{"formula": "second TS of F⁻-induced W–O bond scission in aqueous WO2(OH)-OWO2OH (a molecular model of WO3)", "case": "6 further explicit waters, etchant at 1 mol/L, a path on which the metal first binds the new group; at this point: W-O breaks", "xc": "ωB97M-V/SMD//B3LYP-D4", "WBI(W–O_leaving)": 0.04, "central W atomic charge (IAO) [e]": 2.13, "IAO atomic charge on the departing O atom [e]": -0.74}